Calculated properties

Q: What does DD-r²SCAN give for Ga on Si's site next to N on O's site in alpha-quartz SiO2 (P3221) (in its lowest form at each charge) (remark: the supercell may bias an open shell's anisotropy; not checked against measurements)?
A: The formation energy shift per percent of tensile biaxial (001) strain, q = -1, at EF = EV is -63 meV/%, the strain derivative of the defect formation energy for uniaxial stress along [100] (tensile strain positive), charge state -1, EF at the VBM, minimum over defect orientations is -47 meV/% and the maximum strain derivative of the defect formation energy over orientations, uniaxial tension along [100], charge state -1, Fermi level at the VBM is -7 meV/%.